gas-phase reaction SiMe3(NMe2) + HF → SiMe2F(NMe2) + CH4 / ωB97M-V//PBE0-D3(BJ) / reaction enthalpy at 298 K: -163.1 kJ/mol / Gibbs energy of reaction at 298 K and 1 bar: -162 kJ/mol / Gibbs energy of reaction at 500 K and 1 bar: -160 kJ/mol / Gibbs energy of reaction at 700 K and 1 bar: -158 kJ/mol
ligand redistribution TiCl4(g) + SiH(CH3)3(g) → TiHCl3(g) + SiCl(CH3)3(g) / r²SCAN-D4//ωB97X-D3(BJ) (remark: not checked against measurements) / reaction enthalpy at 298 K: 70.4 kJ/mol
gas-phase reaction Hf(N(CH3)2)4 + Si(NH2)4 → Hf(NHSi(NH2)3)(N(CH3)2)3 + HN(CH3)2, second reactant: a molecular model of an amino group; surface modeled: silicon nitride / ωB97M-V//ωB97X-D3(BJ) (remark: not checked against measurements; the new group bends back onto the metal, which a surface may not allow) / reaction enthalpy at 298 K: -45.6 kJ/mol / Gibbs energy of reaction at 100 °C and 1 bar: -45.8 kJ/mol / Gibbs energy of reaction at 200 °C and 1 bar: -45.7 kJ/mol / Gibbs energy of reaction at 300 °C and 1 bar: -45.5 kJ/mol / Gibbs energy of reaction at 400 °C and 1 bar: -45.3 kJ/mol
gas-phase reaction TaCl4(OEt) → TaHCl4 + MeCHO / ωB97M-V//PBE0-D3(BJ) (remark: not checked against measurements) / reaction enthalpy at 298 K: 216.7 kJ/mol / Gibbs energy of reaction at 298 K and 1 bar: 167 kJ/mol / Gibbs energy of reaction at 500 K and 1 bar: 131 kJ/mol / Gibbs energy of reaction at 700 K and 1 bar: 94 kJ/mol
gas-phase reaction Hf(N(CH3)2)3Cp + Si(OH)(NH2)3 → Hf(OSi(NH2)3)(N(CH3)2)3 + CpH, second reactant: a molecular model of a silanol on nitride; surface modeled: silicon nitride / PBE0-D3(BJ)//ωB97X-D3(BJ) (remark: not checked against measurements; the new group bends back onto the metal, which a surface may not allow) / reaction enthalpy at 298 K: -11.9 kJ/mol
gas-phase oxidative addition Ru(Me-amd)2(CO) + NH3 → RuH(Me-amd)2(NH2)(CO), Me-amd: N,N'-dimethylacetamidinate / r²SCAN-D4//ωB97X-D3(BJ) (remark: the same calculation in ωB97M-V missed its lab check on transition metals' reaction enthalpies; a species has a lower, rearranged form) / reaction enthalpy at 298 K: 33.2 kJ/mol
gas-phase reaction Hf(CH3O)3Cp + Si(OH)2(OSiH3)2 → Hf(OSi(OH)(OSiH3)2)(CH3O)3 + CpH, second reactant: a molecular model of a geminal silanol; surface modeled: silica / ωB97M-V//ωB97X-D3(BJ) (remark: not checked against measurements) / reaction enthalpy at 298 K: -21.3 kJ/mol / Gibbs energy of reaction at 100 °C and 1 bar: -14.6 kJ/mol / Gibbs energy of reaction at 200 °C and 1 bar: -12.4 kJ/mol / Gibbs energy of reaction at 300 °C and 1 bar: -10.2 kJ/mol / Gibbs energy of reaction at 400 °C and 1 bar: -7.8 kJ/mol
gas-phase reaction Ni(CH2CHCH2)2 → Ni + CH2CHCH2CH2CHCH2 / rev-vdW-DF2//PBE0-D3(BJ) (remark: not checked against measurements; a ground state's spin is unsure) / reaction enthalpy at 298 K: 364.3 kJ/mol
gas-phase reaction Al(CH3CH(CH2)CH3)2(N(CH3)2) → Al(CH3CH(CH2)CH2)(CH3CH(CH2)CH3) + HN(CH3)2 / ωB97M(2)//PBE0-D3(BJ) (remark: not checked against measurements) / reaction enthalpy at 298 K: 191.1 kJ/mol
gas-phase reaction Hf(MeCp)2(CH3)2 + SiH3OH → Hf(OSiH3)(MeCp)2(CH3) + CH4, second reactant: a molecular model of a lone silanol, in its smallest model; surface modeled: silica / r²SCAN-D4//ωB97X-D3(BJ) (remark: not checked against measurements) / reaction enthalpy at 298 K: -199.8 kJ/mol
gas-phase reaction SiH3F → SiH2 + HF / ωB97M-V//PBE0-D3(BJ) / reaction enthalpy at 298 K: 345.5 kJ/mol / Gibbs energy of reaction at 298 K and 1 bar: 303 kJ/mol / Gibbs energy of reaction at 500 K and 1 bar: 274 kJ/mol / Gibbs energy of reaction at 700 K and 1 bar: 244 kJ/mol
the gas-phase reaction Cu(iPr-amd) → CuH + CH3CH(CH3)NC(CH3)NC(CH3)CH3, iPr-amd: N,N'-diisopropylacetamidinate / RPBE//PBE0-D3(BJ) (remark: not checked against measurements) / reaction enthalpy at 298 K: 71.9 kJ/mol